First-principles data

## La4Cu3Ge2O6 (C2/m), (001) surface
r2SCAN results
remark: on the O side of (001), next to La and O
barrier to splitting gaseous H2 in r2SCAN: 0.1 eV
barrier to splitting adsorbed H2 in r2SCAN: 0.19 eV
transition-state energy for splitting H2 in r2SCAN: 0.10 eV
energy of H2's fragments side by side in r2SCAN: -0.08 eV

## LaY2O4 (R-3m), (10-11) surface
the study of a molecule's splitting in DFT (r²SCAN, on a path from the gas that only a learned potential relaxed) results
remark: on (10−11)
barrier to splitting gaseous H2 in r2SCAN: 0 eV